DFT results

At the DFT-HSE06 level, C on O's site next to Y on Al's site in α-Al2O3 (space group R-3c) (charge -1, spin 1/2, about C1 symmetry, nucleus: C with 3 Al at 1.89 to 1.96 Å and 1 Y at 2.20 Å, part of the defect and with the most spin) shows a smallest-magnitude principal value of the ¹³C hyperfine tensor of -22.5 MHz, an intermediate-magnitude principal value of the ¹³C hyperfine tensor of -23.0 MHz, a largest-magnitude principal value of the ¹³C hyperfine tensor of 175 MHz and a core spin-polarisation contribution to the ¹³C Fermi contact term of -74.0 MHz.
At the DFT-HSE06 level, a carbon–carbon defect pair (C_Si–C_Si) in 3C-carborundum (3C polytype, charge +1, spin 1/2, about Cs symmetry, nucleus: C with 1 C at 1.57 Å and 2 Si at 1.90 Å, with the most spin) shows a smallest-magnitude principal value of the ¹³C hyperfine tensor of 37.5 MHz, an intermediate-magnitude principal value of the ¹³C hyperfine tensor of 39.2 MHz, a largest-magnitude principal value of the ¹³C hyperfine tensor of 224 MHz and a core spin-polarisation contribution to the ¹³C Fermi contact term of -72.1 MHz.
According to DFT-HSE06, C on O's site next to Hf on Zr's site in monoclinic ZrO2 (space group P21/c) (charge +3, spin 1/2, on the O site with 3 Zr at a mean 2.09 Å, about C1 symmetry, nucleus: C with 2 O at 1.38 to 1.39 Å, 2 Zr at 2.33 to 2.64 Å and 1 Hf at 2.46 Å, part of the defect and with the most spin) has a smallest-magnitude principal value of the ¹³C hyperfine tensor of 31.7 MHz, an intermediate-magnitude principal value of the ¹³C hyperfine tensor of 34.0 MHz, a largest-magnitude principal value of the ¹³C hyperfine tensor of 203 MHz and a core spin-polarisation contribution to the ¹³C Fermi contact term of -62.8 MHz.
At the DFT-HSE06 level, a sulfur-vacancy complex (V_C–S_C) in diamond (carbon) (charge -1, spin 1/2, about D3d symmetry, nucleus: C with 4 C at 1.54 to 1.56 Å, 3.13 Å from the atom with the most spin, mean of 6 alike) shows a smallest-magnitude principal value of the ¹³C hyperfine tensor of 6.51 MHz, an intermediate-magnitude principal value of the ¹³C hyperfine tensor of 6.73 MHz, a largest-magnitude principal value of the ¹³C hyperfine tensor of 12.8 MHz and a core spin-polarisation contribution to the ¹³C Fermi contact term of -1.45 MHz.
According to DFT-HSE06, C on Si's site next to Te on Si's site in diamond cubic Si (space group Fd-3m) (charge +1, spin 1/2, about C3v symmetry, nucleus: C with 3 Si at 1.92 Å, part of the defect and with the most spin) (remark: sensitive to the k-mesh; rough, as it's sensitive to the k-mesh) has a smallest-magnitude principal value of the ¹³C hyperfine tensor of 31.6 MHz, an intermediate-magnitude principal value of the ¹³C hyperfine tensor of 31.6 MHz, a largest-magnitude principal value of the ¹³C hyperfine tensor of 193 MHz and a core spin-polarisation contribution to the ¹³C Fermi contact term of -64.8 MHz.
At the DFT-HSE06 level, C on O's site next to Sc on Hf's site in HfZrO4 (space group Pc) (polar orthorhombic phase, Hf and Zr in alternate (001) planes, charge 0, spin 1/2, on the O site with 2 Hf and 1 Zr at a mean 2.11 Å, about C1 symmetry, nucleus: C with 1 O at 1.39 Å, 1 Hf at 2.23 Å, 1 Sc at 2.26 Å and 2 Zr at 2.36 to 2.60 Å, part of the defect and with the most spin) (remark: this charge is never the stable one) shows a smallest-magnitude principal value of the ¹³C hyperfine tensor of -15.3 MHz, an intermediate-magnitude principal value of the ¹³C hyperfine tensor of -22.9 MHz, a largest-magnitude principal value of the ¹³C hyperfine tensor of 156 MHz and a core spin-polarisation contribution to the ¹³C Fermi contact term of -66.9 MHz.